DFT results

* Co6NiPt intermetallic (P4/mmm), superlattice, 2/2 stacking: DFT-HSE06 density of states within about 0.4 eV of the Fermi level 0.422 states/eV per atom, spin polarisation near the Fermi level -53.66 %, largest spin moment on one atom 2.128 μB